Computed values

| crystal | case | functional | Bader partial charge on the reacting W atom in the transition-state structure [e] | Bader partial charge on the reacting C atom in the transition-state structure [e] | Bader partial charge on the reacting H atom in the transition-state structure [e] |
|---|---|---|---|---|---|
| clean tungsten (110) surface | reaction Hf(NMe2)4 → C8H23HfN4* + H* (by C-H scission; Hf(NMe2)4 = tetrakis(dimethylamido)hafnium) at a full inhibitor layer of thiophene (bound by thiophene → C4H4S*; 2.7 per nm²), less one molecule per cell,, 1.48 nm² supercell | r2SCAN+rVV10 | 0.26 | 0.30 | -0.27 |